When Ti2WSi3Ge3 [C2] is calculated with PBEsol, the near-Fermi-level density of states (DOS, window half-width ≈ 0.4 eV) is 0.322 states/eV per atom and the Ti$_2$WGe$_6$–Ti$_2$WSi$_6$ mixing energy (C222 endmembers as reference) is 23.91 meV per atom.
We ran PBEsol on Al at the Co position (4-fold site) in Co$_3$S$_4$ [Fd-3m] (16.7% Al substitution) and found that its near-Fermi-level density of states (DOS, window half-width ≈ 0.4 eV) is 0.589 states/eV per atom, its spin polarisation near the Fermi level is -22.83 %, its net magnetic moment of the simulation cell (spin only) is 1.864 μB and its largest on-site spin moment is 1.054 μB.
When a neutral vacancy on the As sublattice in NaCl-type LaAs (54-atom supercell) is calculated with PBE, the near-Fermi-level density of states (DOS, window half-width ≈ 0.4 eV) is 0.213 states/eV per atom.
We ran PBEsol on Zn substituting for Ag (site 3 of 4) in AgAl [Pm] (under +1.5% of biaxial strain in the (001) plane, 25% Zn) (remark: doubtful: the k-mesh, or the interpolation on it, may be too coarse) and found that its near-Fermi-level density of states (DOS, window half-width ≈ 0.4 eV) is 0.345 states/eV per atom.
We ran PBEsol on a neutral vacancy on the Si sublattice (next to 2 C) in CSi$_3$ [P-4m2] (32-atom supercell) and found that its near-Fermi-level density of states (DOS, window half-width ≈ 0.4 eV) is 0.202 states/eV per atom.
We ran LDA on Mg at the Sn position in Si$_2$GeSn [P3m1] (25% Mg substitution) and found that its near-Fermi-level density of states (DOS, window half-width ≈ 0.4 eV) is 0.188 states/eV per atom.
We ran PBE on NaO3 [I4/mcm] (remark: doubtful) and found that its near-Fermi-level density of states (DOS, window half-width ≈ 0.4 eV) is 0.555 states/eV per atom.
When Ta at the Mo position in ReMoO$_6$ [P4mm] (sublattice concentration 1/4) is calculated with PBEsol, the near-Fermi-level density of states (DOS, window half-width ≈ 0.4 eV) is 0.163 states/eV per atom.
When CeB$_2$C$_2$ [P4/mbm] is calculated with LAK (remark: doubtful), the near-Fermi-level density of states (DOS, window half-width ≈ 0.4 eV) is 0.439 states/eV per atom and the spin polarisation near the Fermi level is 59.22 %.
When a neutral C interstitial in Ir (27-atom supercell) is calculated with PBEsol, the near-Fermi-level density of states (DOS, window half-width ≈ 0.4 eV) is 0.904 states/eV per atom.
We ran PBEsol on C substituting for N (next to 3 Mn and 3 Mo) in MgMnMo2N4 [P-3m1] (6.25% C) and found that its near-Fermi-level density of states (DOS, window half-width ≈ 0.4 eV) is 0.286 states/eV per atom, its spin polarisation near the Fermi level is -1.96 %, its net magnetic moment of the simulation cell (spin only) is 7.808 μB and its largest on-site spin moment is 1.742 μB.
When CSi$_7$ [Amm2] is calculated with revPBE, the near-Fermi-level density of states (DOS, window half-width ≈ 0.4 eV) is 0.106 states/eV per atom.
We ran r2SCAN on Na$_9$Cd$_2$Ag$_{16}$ [P-62m] (two widely spaced dopants) and found that its near-Fermi-level density of states (DOS, window half-width ≈ 0.4 eV) is 0.266 states/eV per atom.
When SnGe [P6$_3$mc] is calculated with PBEsol, the near-Fermi-level density of states (DOS, window half-width ≈ 0.4 eV) is 0.084 states/eV per atom.
When WMo$_2$ [C2/m] is calculated with MS2, the near-Fermi-level density of states (DOS, window half-width ≈ 0.4 eV) is 0.545 states/eV per atom.
We ran LDA on YLuZn$_{17}$ [R3m] and found that its near-Fermi-level density of states (DOS, window half-width ≈ 0.4 eV) is 0.244 states/eV per atom.